Simulation summary

[r2SCAN] low-density amorphous structure of InGaZnO4 at 5.24 grams per cubic centimetre, 11 non-hydroxyl O atoms (those within 4 Å of the defect) at interstitial H (charge +1; as a hydroxyl; nearest metals Zn at 2.7 Å, Zn at 2.7 Å, Zn at 2.7 Å, Zn at 3.5 Å and In at 3.8 Å) (remark: not checked against measurements; a learned potential made the glass; without the cell's charged background, about 0.2 eV higher per unit of positive charge): mean initial-state chemical shift in O 1s binding energy with respect to the same sites in the defect-free host = 0.06 eV